First-principles data

r2SCAN+rVV10 run on TlCd5O(OH)6F5 in Pm finished: volume = 11.3 Å³/atom
r²SCAN run on FeB-type hafnium monoboride, treated as non-magnetic finished: D_calc = 12.17 g/cm3, cohesive energy of the solid = 7.07 eV atom⁻¹, N(E_F) = 0.372 per eV per atom; vs lab value: HfB (orthorhombic, Pnma): density 12.19 g/cm³ (theoretical density)
r2SCAN+rVV10 run on Co2MnO5(OH) in Pmn2_1, (010)-oriented surface finished: work function φ = 6.33 eV
r2SCAN+U+rVV10 run on Co2Sb2O5 in P2_1/c finished: D_calc = 5.53 g/cm3, signed distance to the hull of all other phases (positive above) = 84 meV atom⁻¹